{"formula": "Rh2Co", "sg": "P-3m1", "xc": "DFT (PBEsol)", "volume [Å³/atom]": 12.6}
{"formula": "bixbyite Mn2O3", "sg": "Ia-3, no. 206", "xc": "PBEsol+DMFT", "largest screened d-shell local moment in the paramagnetic phase [Bohr magnetons]": 3.926, "largest instantaneous d-shell magnetic moment [Bohr magnetons]": 4.004}
{"formula": "Ti6GaC", "sg": "R-3", "case": "(11-20) surface, 7.7 Å film", "xc": "DFT-LDA", "electronic DOS in a window of about ±0.2 eV centered on the Fermi energy [states/eV per atom]": 1.360}
{"formula": "tetragonal CaNi2In2", "sg": "I4/mmm, no. 139", "xc": "r2SCAN meta-GGA", "calculated energy gap [eV]": 0.00}
{"formula": "SrLa2Ag2Al7", "sg": "C2/m", "case": "neutral La vacancy, 36-atom cell", "xc": "vdW-DF2", "electronic DOS in a window of about ±0.4 eV centered on the Fermi energy [states/eV per atom]": 0.443}
{"formula": "InBr", "sg": "Cmcm", "case": "neutral Br vacancy, 24-atom cell, Br-rich", "xc": "DFT (PBEsol)", "formation energy [eV]": 2.78}
{"formula": "monoclinic CoS2Cl2", "sg": "C2/m, no. 12", "xc": "TM", "orientationally averaged effective hole mass (harmonic average) [mₑ]": 1.024}
{"formula": "rhombohedral Ti3Cu2AgS8", "sg": "R-3m, no. 166", "xc": "N12", "electronic DOS in a window of about ±0.4 eV centered on the Fermi energy [states/eV per atom]": 0.399, "energy relative to the composition-weighted average of Ti3Cu3S8 and Ti3Ag3S8 in their R-3m forms [meV per atom]": 3.191}
{"formula": "tetragonal MnAgAl2(110) surface", "sg": "P4/mmm, no. 123", "case": "film 3.9 angstroms in thickness", "xc": "DFT (PBEsol)", "surface formation energy [J/m²]": 1.58}
{"formula": "CdSe", "case": "(10-10)-cut slab, ~11 Å thick, outermost Se replaced by Te", "xc": "DFT (PBEsol)", "average nearest-neighbor distance [angstrom]": 2.642, "thickness d from the bottommost to the topmost atom [angstrom]": 9.848, "nearest-neighbour separation between a substitutional atom and the host film [angstrom]": 2.691}
{"formula": "Ti2Ni", "sg": "I4/mcm", "case": "(101) surface, 13.2 Å film", "xc": "DFT-LDA", "remark": "doubtful: it includes the strain energy of another functional's geometry", "surface formation energy [J/m²]": 2.37}
{"formula": "tetragonal MgSn7O8", "sg": "I4mm, no. 107", "case": "Al at the Sn position (site 4 of 7), substitution level 1/14", "xc": "r2SCAN+D3(BJ)+SOC", "calculated occupied-unoccupied gap [eV]": 0.000}
{"formula": "cubic Cr23C6", "sg": "Fm-3m, no. 225", "case": "Cl at the C position, substitution level 1/6", "xc": "DFT (PBEsol)", "electronic DOS in a window of about ±0.4 eV centered on the Fermi energy [states/eV per atom]": 0.908}
{"formula": "orthorhombic CoNi5(100) surface", "sg": "Cmmm, no. 65", "case": "film 10.4 angstroms in thickness", "xc": "HSE06 hybrid DFT", "remark": "doubtful: the run may have ended in a false, metastable or unconverged electronic or spin state", "electronic DOS in a window of about ±0.2 eV centered on the Fermi energy [states/eV per atom]": 0.242, "spin polarization ratio near the Fermi energy [%]": 20.95, "highest spin moment of any atom [Bohr magnetons]": 2.292}
{"formula": "orthorhombic MgIrO4", "sg": "Pnc2, no. 30", "case": "P at the O position (next to 2 Ir and 1 Mg), substitution level 1/16", "xc": "DFT (PBEsol)", "substitutional energy [eV]": 1.61}
{"formula": "monoclinic Zr8CN2(001) surface", "sg": "C2/m, no. 12", "case": "film 4.9 angstroms in thickness", "xc": "vdW-DF2", "work function φ [eV]": 3.28}
{"formula": "tetragonal AgCu3(100) surface", "sg": "P4/nmm, no. 129", "case": "film 6.8 angstroms in thickness", "xc": "PET-OMAD-S (machine-learned potential)", "surface formation energy [J/m²]": 1.65}
{"formula": "tetragonal La2Pt3AgSn4", "sg": "P-4m2, no. 115", "xc": "r2SCAN+SOC", "electronic DOS in a window of about ±0.4 eV centered on the Fermi energy [states/eV per atom]": 0.428}
{"formula": "orthorhombic Sc3InN4", "sg": "Pmmn, no. 59", "xc": "PET-OMat-S (machine-learned potential)", "formation enthalpy [eV/atom]": -1.39}
{"formula": "Mn3Fe8Si5", "sg": "Pm-3m", "case": "Ge substituting for Si (site 3 of 3), 10% Ge", "xc": "MS-PBEl", "electronic DOS in a window of about ±0.4 eV centered on the Fermi energy [states/eV per atom]": 0.513, "spin polarization ratio near the Fermi energy [%]": 97.13, "net spin magnetisation per cell [Bohr magnetons]": 18, "highest spin moment of any atom [Bohr magnetons]": 2.793}
{"formula": "rhombohedral CsLaIn2Br6", "sg": "R3, no. 146", "case": "neutral vacancy on the Cs sublattice, 40-atom supercell, elemental reference states", "xc": "optPBE-vdW", "remark": "doubtful: it includes the strain energy of another functional's geometry", "formation energy [eV]": 3.63}
{"formula": "monoclinic Ba2TiO4", "case": "In at the Ti position, substitution level 1/4", "xc": "r2SCAN meta-GGA", "net spin magnetisation per cell [Bohr magnetons]": 0.999, "highest spin moment of any atom [Bohr magnetons]": 0.512}
{"formula": "ZrAu2Al2", "case": "(100)-cut slab, ~8 Å thick", "xc": "DFT (PBEsol)", "lattice parameter a [angstrom]": 4.065, "b [angstrom]": 10.82, "average nearest-neighbor distance [angstrom]": 2.598, "thickness d from the bottommost to the topmost atom [angstrom]": 6.685}
{"formula": "trigonal Mn2NiO8", "sg": "P-3, no. 147", "case": "2D sheet, 2-layer slab", "xc": "rVV10", "electron affinity (EA) [eV]": 7.36}